Calculated properties

compound	system	functional	remark	shortest Zn–O bond length [Å]	longest Zn–O bond length [Å]	Zn–Cl bond length to the adsorbate [Å]
bare non-crystalline InGaZnO₄	surface Zn atom (bonded to 3 O, and to Cl of the adsorbate; 1.7 Å below the adsorbate-free surface's top heavy atom) beside intact adsorbed InCl3, surface coverage 0.86 nm⁻²	r2SCAN+rVV10	one small patch, and a learned potential made the glass	1.91	2.01	2.28